First-principles data

ScAgGa (space group Immm), (100) surface, 6.7 Å film | r²SCAN+D3(BJ)-ATM | γ_surf: 1.63 J/m2
(010) LaBiO2Se surface (space group P21/m), 8.1 Å film | r2SCAN | γ_surf: 0.59 J/m2
(100) Cs2CuMnCl6 surface (space group I4/mmm), 3.6 Å film | PBEsol | γ_surf: 0.16 J/m2
(110) NiAu4Zn3 surface (space group P4/mmm), 4.4 Å film | PET-OMat-S (machine-learned potential) | γ_surf: 0.73 J/m2
(10-10) Bi2AsTe surface (space group R-3m), 7.8 Å film | HSE06 (remark: doubtful: it includes the strain energy of another functional's geometry) | γ_surf: 0.28 J/m2
(101) ZrNb4Mn5 surface (space group P4/mmm), 6.0 Å film | HSE12s (remark: doubtful: it includes the strain energy of another functional's geometry) | γ_surf: 0.17 J/m2
Na2CdSTe (space group P3m1), (11-20) surface, 4.6 Å film | HSE06 | γ_surf: 0.26 J/m2
(100) FePd2Ni5 surface (space group I4/mmm), 5.5 Å film | EAM (force field) | γ_surf: 1.69 J/m2
(110) ZrTi2C3 surface (space group I4/mmm), 8.9 Å film | r²SCAN+SOC (remark: doubtful: it includes the strain energy of another functional's geometry) | γ_surf: 1.61 J/m2
(11-20) CoCu3 surface (space group P-6m2), 7.5 Å film | HSE06 (remark: doubtful: it includes the strain energy of another functional's geometry) | γ_surf: 1.60 J/m2
WPtNi (space group I4mm), (110) surface, 3.8 Å film | PBEsol | γ_surf: 2.82 J/m2
TaMo5 (space group P-3m1), (11-20) surface, 6.7 Å film | r2SCAN | γ_surf: 3.14 J/m2
(110) BaAg2Sb2 surface (space group P4/nmm), 9.5 Å film | PBEsol | γ_surf: 0.67 J/m2
LiLa2ReO6 (space group P21/c), (010) surface, 5.7 Å film | r2SCAN | γ_surf: 1.17 J/m2
(110) Zr2AuAg surface (space group P4/mmm), 6.5 Å film | PET-OMat-S (machine-learned potential) | γ_surf: 1.27 J/m2
(100) Sc5AsTe5 surface (space group C2/m), 18.1 Å film | HSE06 (remark: doubtful: it includes the strain energy of another functional's geometry) | γ_surf: 0.97 J/m2
Sc3CuAl2 (space group P4/mmm), (101) surface, 12.3 Å film | PBEsol | γ_surf: 1.70 J/m2
(101) NiCu4 surface (space group I4/mmm), 7.4 Å film | r2SCAN | γ_surf: 2.03 J/m2
(010) Zr3C2O surface (space group C2/m), 4.9 Å film | SevenNet-0 (machine-learned potential) | γ_surf: 2.01 J/m2
(11-20) BeZn3Se4 surface (space group R3m), 7.8 Å film | HISS (remark: doubtful: it includes the strain energy of another functional's geometry) | γ_surf: 0.38 J/m2
(100) CsRbH2Cl4 surface (space group I422), 7.2 Å film | HSE06 | γ_surf: 0.06 J/m2
(110) Sc3Zr surface (space group P4/mmm), 9.0 Å film | r2SCAN | γ_surf: 1.26 J/m2
(100) MgScHf surface (space group P4/nmm), 7.9 Å film | WC (remark: doubtful: it includes the strain energy of another functional's geometry) | γ_surf: 1.58 J/m2
Ta2Pt (space group I4/mmm), (110) surface, 9.9 Å film | EAM (force field) | γ_surf: 2.00 J/m2
SrCuTaS4 (space group P21/m), (010) surface, 8.3 Å film | r²SCAN+D3(BJ)-ATM+SOC (remark: doubtful: it includes the strain energy of another functional's geometry) | γ_surf: 0.26 J/m2
(11-20) UPt2Sn surface (space group P63/mmc), 10.3 Å film | MACE-MPA-0 (machine-learned potential) | γ_surf: 1.11 J/m2
Hf3Si (space group Pm-3m), (111) surface, 4.9 Å film | PET-OMAD-S (machine-learned potential) | γ_surf: 1.70 J/m2
RuB (space group P63/mmc), (10-10) surface, 9.8 Å film | PBEsol | γ_surf: 2.41 J/m2
(010) CdHgSe2 surface (space group Cm), 6.5 Å film | HISS (remark: doubtful: it includes the strain energy of another functional's geometry) | γ_surf: 0.31 J/m2
(001) TiNb2Ru6Al3 surface (space group Immm), 12.9 Å film | PBEsol | γ_surf: 2.73 J/m2
(001) VW surface (space group Fd-3m), 12.2 Å film | AM05 (remark: doubtful: it includes the strain energy of another functional's geometry) | γ_surf: 3.97 J/m2
(11-20) PtCu6 surface (space group R-3), 10.2 Å film | HSE06 (remark: doubtful: it includes the strain energy of another functional's geometry) | γ_surf: 1.52 J/m2